Calculated properties

a parallel-plate capacitor of wurtzite-type Al$_{0.67}$Sc$_{0.33}$N(0001) with both Mo(110) plates grounded (8 cation planes thick, ordered alloy with zigzag chains of the rarer cation, bcc Mo strained to fit the film, abrupt single-domain model, with Hf in place of all the outermost cations at its top interface, polarized away from the top interface) was studied in r2SCAN+rVV10 (remark: not checked against measurements), where its change in electron barrier height at the top interface relative to the stoichiometric interface equals -0.12 eV.

Within r2SCAN+rVV10, (001)-oriented polar orthorhombic Hf$_{0.5}$Zr$_{0.5}$O$_2$ (space group Pca2_1) between short-circuited titanium-terminated TiN(111) electrodes (8 cation planes thick, ordered alloy, rock-salt TiN strained to fit the film, abrupt single-domain model, polarization counted from cubic fluorite, with Ta in place of all the outermost cations and 1/2 O added for each outermost cation at its top interface, polarized toward the top interface) (remark: not checked against measurements; the reference film became distorted at an interface) is found to have a change in electron barrier height at the top interface relative to the stoichiometric interface of 0.78 eV.

Within RPBE on r2SCAN+rVV10 geometries, a short-circuited RuAl(110)/Hf$_{0.5}$Zr$_{0.5}$O$_2$(001)/RuAl(110) capacitor with a ferroelectric Pca2_1 film (8 cation planes thick, ordered alloy, CsCl-type RuAl strained to fit the film, abrupt single-domain model, polarization counted from cubic fluorite, with 1/2 O removed and 1/2 F added for each outermost cation at its top interface, polarized toward the top interface) (remark: not checked against measurements) is found to have a change in electron barrier height at the top interface relative to the stoichiometric interface of 0.53 eV.

Within RPBE on r2SCAN+rVV10 geometries, a ferroelectric Pca2_1 Hf$_{0.5}$Zr$_{0.5}$O$_2$(001) film sandwiched between Mo(110) electrodes under short-circuit conditions (8 cation planes thick, ordered alloy, bcc Mo strained to fit the film, abrupt single-domain model, polarization counted from cubic fluorite, with Mg in place of all the outermost cations and 1 O removed for each outermost cation at its top interface, polarized toward the top interface) (remark: not checked against measurements; the film became distorted at an interface) is found to have a change in electron barrier height at the top interface relative to the stoichiometric interface of 0.87 eV.

Within RPBE on r2SCAN+rVV10 geometries, a shorted capacitor of polar (Pca21) Hf0.5Zr0.5O2 (001) between O-ended IrO2(100) electrodes (8 cation planes thick, ordered alloy, rutile IrO2 strained to fit the film, abrupt single-domain model, polarization counted from cubic fluorite, with 1/2 O added and 1/2 H added for each outermost cation at its top interface, polarized toward the top interface) (remark: not checked against measurements; sensitive to spin; the reference film became distorted at an interface) is found to have a change in electron barrier height at the top interface relative to the stoichiometric interface of 1.81 eV.

Within LDA on r2SCAN+rVV10 geometries, a ferroelectric Pca2_1 Hf$_{0.5}$Zr$_{0.5}$O$_2$(001) film sandwiched between W(110) electrodes under short-circuit conditions (bcc W strained to fit an ordered-alloy film of 8 cation layers, sharp interfaces, single domain, P defined relative to cubic fluorite, top-electrode interface with 100% Al substitution in the outermost cation layer and 1/2 O removed per substituent, poled away from the top electrode) (remark: not checked against measurements) is found to have a change in electron barrier height at the top interface relative to the stoichiometric interface of 0.81 eV.

(001)-oriented polar orthorhombic HfO$_2$ (space group Pca2_1) between short-circuited titanium-terminated TiN(111) electrodes (8 cation planes thick, rock-salt TiN strained to fit the film, abrupt single-domain model, polarization counted from cubic fluorite, with 1 O removed for each outermost cation at its top interface, polarized toward the top interface) was studied in r2SCAN+rVV10 (remark: not checked against measurements; electrons in the film probably pin an interface's barrier), where its change in electron barrier height at the top interface relative to the stoichiometric interface equals -0.95 eV.

Within RPBE on r2SCAN+rVV10 geometries, (0001)-oriented wurtzite AlN between short-circuited titanium-terminated TiN(111) electrodes (8 cation planes thick, rock-salt TiN strained to fit the film, abrupt single-domain model, with 1/3 N removed for each outermost cation at its top interface, polarized away from the top interface) (remark: not checked against measurements; sensitive to spin in the reference capacitor) is found to have a change in electron barrier height at the top interface relative to the stoichiometric interface of -0.91 eV.

Within r2SCAN+rVV10, a shorted capacitor of polar (Pca21) Hf0.5Zr0.5O2 (001) between Ta-ended TaN(111) electrodes (8 cation planes thick, ordered alloy, rock-salt TaN strained to fit the film, abrupt single-domain model, polarization counted from cubic fluorite, with 1/2 F added for each outermost cation at its top interface, polarized away from the top interface) (remark: not checked against measurements; an electrode reconstructed; an electrode reconstructed in the reference capacitor) is found to have a change in electron barrier height at the top interface relative to the stoichiometric interface of 0.34 eV.

(001)-oriented polar orthorhombic ZrO$_2$ (space group Pca2_1) between short-circuited titanium-terminated TiN(111) electrodes (8 cation planes thick, rock-salt TiN strained to fit the film, abrupt single-domain model, polarization counted from cubic fluorite, with 1/2 O added and 1/2 H added for each outermost cation at its top interface, polarized away from the top interface) was studied in r2SCAN+rVV10 (remark: not checked against measurements; a band edge is near the Fermi level in r2SCAN+rVV10, so carriers may spill into the film; electrons in the film probably pin an interface's barrier; a band edge is near the Fermi level in r2SCAN+rVV10, so carriers may spill into the film in the reference capacitor; electrons in the film probably pin an interface's barrier in the reference capacitor), where its change in electron barrier height at the top interface relative to the stoichiometric interface equals -0.03 eV.